[M06-SX] Ga5Al3Sb4As4 (Amm2, no. 38) (remark: doubtful: it includes the strain energy of another functional's geometry): Ga5Al3Sb8–Ga5Al3As8 mixing energy (Amm2 endmembers as reference) = 38.73 meV atom⁻¹